The reaction O-H* + HfCp(OMe)3 → O-Hf(OMe)3* + CpH (HfCp(OMe)3 = (cyclopentadienyl)trimethoxohafnium) at a full inhibitor layer of butanethiol (bound by BuSH + OH* → C4H9S* + H2O; 3.3 per nm²) on amorphous HfO2 with 6.7 OH per nm² (1.19 nm² cell, gas at 10 Pa) was studied in transition-state theory on optB88-vdW//r2SCAN+rVV10 (remark: not checked against measurements; one patch of a glass that a learned potential made; with estimated vibrations), where its base-10 logarithm of the per-site net rate in s⁻¹ at 150 °C, assuming no competing reactions equals -11.9, its base-10 logarithm of the per-site net rate in s⁻¹ at 250 °C, assuming no competing reactions equals -11.0 and its base-10 logarithm of the per-site net rate in s⁻¹ at 350 °C, assuming no competing reactions equals -10.4.